Calculated properties

Within a learned potential, harmonic, on a structure that the potential relaxed and DFT didn't, tetragonal YOF (space group No. 129) is found to have a MLIP-predicted lowest ω_opt(Γ) (< 0 if imaginary) of 141 cm⁻¹, a ML-potential frequency of the top Gamma-point phonon excluding the LO shift of 560 cm⁻¹, a phonon ω_min over cell-doubling q (ML potential, < 0 if imaginary) of 65 cm⁻¹, a largest imaginary phonon frequency from a machine-learning potential (given as negative, 0 if none) of 0 cm⁻¹, a maximum phonon frequency (machine-learning potential) of 651 cm⁻¹ and an average phonon frequency from a machine-learning interatomic potential of 307 cm⁻¹.
Hf14ZrMoO32 (space group P1) (element: Mo) was studied in a learned potential, harmonic, on a structure that the potential relaxed and DFT didn't, where its MLIP-predicted lowest ω_opt(Γ) (< 0 if imaginary) equals 95 cm⁻¹, its ML-potential frequency of the top Gamma-point phonon excluding the LO shift equals 797 cm⁻¹, its phonon ω_min over cell-doubling q (ML potential, < 0 if imaginary) equals 64 cm⁻¹, its largest imaginary phonon frequency from a machine-learning potential (given as negative, 0 if none) equals 0 cm⁻¹, its maximum phonon frequency (machine-learning potential) equals 811 cm⁻¹ and its average phonon frequency from a machine-learning interatomic potential equals 379 cm⁻¹.